Computed values

According to DFT-r2SCAN, CuPtPd4 in P2/m, No. 10 has a DOS at the Fermi level (SOC included) of 1.31 per eV per atom.

At the DFT-r2SCAN level, Zr2Ta4Ga3C3 in C2/c shows a DOS at the Fermi level (SOC included) of 0.26 per eV per atom.

At the DFT-r2SCAN level, Hf3SrN4 in P6_3/mmc, No. 194 shows a DOS at the Fermi level (SOC included) of 0.20 per eV per atom.

At the DFT-r2SCAN level, Au2TiMg in Fm-3m, No. 225 shows a DOS at the Fermi level (SOC included) of 0.65 per eV per atom.

At the DFT-r2SCAN level, Bi2HgNpO8 in Cmmm shows a DOS at the Fermi level (SOC included) of 0.16 per eV per atom.

At the r²SCAN+rVV10 level, ordered Ba0.5Sr0.5Sb2 in Pm, No. 6 shows a DOS at the Fermi level (SOC included) of 0.07 per eV per atom.

At the DFT-r2SCAN level, IrFeTi2 in P4/mmm, No. 123 shows a DOS at the Fermi level (SOC included) of 0.52 per eV per atom and a cohesive energy with SOC of 5.71 eV atom⁻¹.

At the DFT-r2SCAN level, V4HfB2 in Cmmm, No. 65 shows a DOS at the Fermi level (SOC included) of 0.50 per eV per atom and a cohesive energy with SOC of 5.76 eV atom⁻¹.